crystal  space group  system  theory  quadrupole coupling eQVzz/h of ⁶⁹Ga [MHz]  net spin on the atom (in its Voronoi cell) [electrons]
wurtzite GaN  P63mc  Mn on Ga's site, charge -1, spin 5/2, about C3v symmetry, nucleus: Ga with 4 N at 1.91 to 1.97 Å, 3.18 Å from the atom with the most spin, mean of 3 alike  PBEsol on HSE06 geometries  -11.4  0.011